aluminum diffusion along the Σ5 (310)[001] symmetric tilt grain boundary in fcc copper; RPBE (remark: the same calculation in r2SCAN missed its lab check); Al_Cu–V_Cu pair migration barrier along [001]: 0.49 eV; Al_Cu–V_Cu pair migration barrier along [1-30]: 0.61 eV; migration activation energy Em of interstitial(cy) Al parallel to [001]: 0.41 eV